DFT results

compound & system & functional & remark & mean Mo-N bond length between added atoms and the substrate [Å] & mean Mo-Si bond length between added atoms and the substrate [Å] \\
\hline
thin melt-and-quench Si$_3$N$_4$ overlayer on the (211) surface of bcc Mo & 48 atoms/nm² layer, averaged over 2 samples, 146 Å² surface cell & DFT-r2SCAN & a learned potential made the layer & 2.15 & 2.77 \\